Calculated properties

the reaction Ru(CH₂CHCHCH₂)(CO)₃* + O* → Ru(CH₂CHCHCH₂)(CO)₂* + CO₂* on the Ru(0001) surface was studied in harmonic transition-state theory on RPBE//rev-vdW-DF2 (remark: a ligand is bound by another atom than usual; the saddle is only one stage's, and another may be higher; DFT didn't follow the whole path), where its log10 of the forward rate constant in s⁻¹ (200 °C, per site at unit coverages) equals -8.4, its log10 of the forward rate constant in s⁻¹ (300 °C, per site at unit coverages) equals -4.5 and its log10 of the forward rate constant in s⁻¹ (400 °C, per site at unit coverages) equals -1.8. the reaction Cu(acac)2* → Cu(acac)* + acac* on the Al-terminated θ-CuAl₂(001) surface predosed with 5.5 C₂H₅ per nm² (1.83 nm² cell, acac: acetylacetonate) was studied in harmonic transition-state theory on optB88-vdW//rev-vdW-DF2 (remark: the same calculation in rev-vdW-DF2 missed its lab check on clean surfaces' barriers; the surface itself rearranges; the layer rearranges into a higher form than its reference, and a lower one may exist; an adsorbed state may be short-lived; it may split as it lands; may be too fast, as any rise to the separated fragments isn't counted), where its log10 of the forward rate constant in s⁻¹ (200 °C) equals 13.0, its log10 of the forward rate constant in s⁻¹ (300 °C) equals 13.1 and its log10 of the forward rate constant in s⁻¹ (400 °C) equals 13.1.